Crystal, System, Theory, Remark, "O 1s binding energy shift in the initial-state approximation, relative to the O mean in the pristine film [eV]", Defect-induced initial-state shift in the O 1s binding energy of the same atom [eV]
amorphous phase of In-Ga-Zn-O with 3:1:1 cation stoichiometry, "O atom (bonded to 3 In and 1 Ga; 3.59 Å from the defect) at an O vacancy holding two H (charge +2; as one H on metal and a hydroxyl; the missing O was bonded to 4 In; nearest metals In at 2.1 Å, In at 2.5 Å, In at 2.6 Å, In at 3.1 Å and In at 3.7 Å)", DFT (r2SCAN), "not checked against measurements; a learned potential made the glass; without the cell's charged background, about 0.2 eV higher per unit of positive charge; with the core hole its sign may differ", 0.21, -0.03
amorphous In-Ga-Zn oxide (In:Ga:Zn = 5:1:3), "O atom (bonded to 4 In; 2.75 Å from the defect) at an O vacancy holding one H (charge +1; as H on metal; the missing O was bonded to 4 In; nearest metals In at 2.0 Å, In at 2.0 Å, In at 2.3 Å, In at 3.6 Å and In at 3.6 Å)", DFT (r2SCAN), "not checked against measurements; a learned potential made the glass; without the cell's charged background, about 0.2 eV higher per unit of positive charge; with the core hole its sign may differ", 0.51, 0.28
amorphous oxide of Ga and Zn in the atomic ratio 1:5, "O atom (bonded to 2 Ga and 2 Zn; 2.59 Å from the defect) at an O vacancy holding one H (charge -1; as H on metal; the missing O was bonded to 1 Ga and 3 Zn; nearest metals Ga at 1.6 Å, Zn at 1.8 Å, Zn at 2.1 Å, Zn at 2.7 Å and Ga at 3.2 Å)", DFT (r2SCAN), "not checked against measurements; a learned potential made the glass; metals trap two of the electrons, and in HSE06 such forms are almost never as stable as charge +1; without the cell's charged background, about 0.2 eV higher per unit of positive charge; with the core hole its sign may differ", 0.01, 0.02
amorphous phase of In-Ga-Zn-O with 2:1:1 cation stoichiometry, "O atom (bonded to 3 In and 1 Zn; to 2 In and 1 Zn without the defect; 2.52 Å from the defect) at an O vacancy with one H 2.3 Å away (charge -1; as H on metal; the missing O was bonded to 1 In and 2 Ga; the metals nearest to the vacant site are Ga at 1.7 Å, In at 1.7 Å, Ga at 2.2 Å, Zn at 3.2 Å and In at 3.2 Å)", DFT (r2SCAN), "not checked against measurements; a learned potential made the glass; it may ionize in a larger cell; metals trap two of the electrons, and in HSE06 such forms are almost never as stable as charge +1; without the cell's charged background, about 0.2 eV higher per unit of positive charge; with the core hole its sign may differ", -0.10, -0.06
amorphous phase of In-Ga-Zn-O with 4:1:1 cation stoichiometry, "O atom (bonded to 3 In and 1 Zn; 3.44 Å from the defect) at interstitial H (charge -1; as a hydroxyl; nearest metals In at 2.6 Å, In at 2.7 Å, In at 2.7 Å, In at 3.0 Å and In at 3.1 Å)", DFT (r2SCAN), "not checked against measurements; a learned potential made the glass; it may ionize in a larger cell; metals trap two of the electrons, and in HSE06 such forms are almost never as stable as charge +1; without the cell's charged background, about 0.2 eV higher per unit of positive charge; with the core hole its sign may differ", -0.13, -0.05
amorphous In-Ga oxide (In:Ga = 1:5), "O atom (bonded to 1 In and 2 Ga; 3.66 Å from the defect) at an O vacancy (charge 0; the missing O was bonded to 1 In and 2 Ga; nearest metals Ga at 1.6 Å, Ga at 2.1 Å, In at 2.2 Å, Ga at 3.0 Å and Ga at 3.3 Å)", DFT (r2SCAN), not checked against measurements; a learned potential made the glass; with the core hole its sign may differ, 0.15, -0.22
amorphous oxide of In and Ga in the atomic ratio 3:1, "O atom (bonded to 1 In and 2 Ga; 3.74 Å from the defect) at interstitial H (charge +1; as a hydroxyl; nearest metals Ga at 2.2 Å, In at 2.6 Å, In at 3.0 Å, Ga at 3.1 Å and In at 3.2 Å)", DFT (r2SCAN), "not checked against measurements; a learned potential made the glass; without the cell's charged background, about 0.2 eV higher per unit of positive charge; with the core hole its sign may differ", 0.33, 0.00
amorphous phase of In-Ga-Zn-O with 1:4:1 cation stoichiometry, "O atom (bonded to 3 In and 1 Ga; 2.66 Å from the defect) at interstitial H (charge -1; as H on metal; nearest metals Ga at 1.6 Å, Ga at 1.6 Å, Ga at 2.5 Å, Ga at 3.1 Å and Ga at 3.3 Å)", DFT (r2SCAN), "not checked against measurements; a learned potential made the glass; usually not the lowest form at this charge; includes a lasting rearrangement of the glass; without the cell's charged background, about 0.2 eV higher per unit of positive charge; with the core hole its sign may differ", -0.08, -0.02